1. cubic GaAs, gallium vacancy (VGa), charge -2, spin 1/2, about C3v symmetry, nucleus: As with 3 Ga at 2.43 to 2.44 Å, 3.7 Å from the atom with the most spin, mean of 3 alike: DD-PBE0 on HSE06 geometries (remark: sensitive to the k-mesh; the isotropic part lacks core polarization) ⁷⁵As isotropic hyperfine coupling constant a_iso 59.3 MHz, ⁷⁵As anisotropic hyperfine constant b (A∥ = a + 2b) 10.2 MHz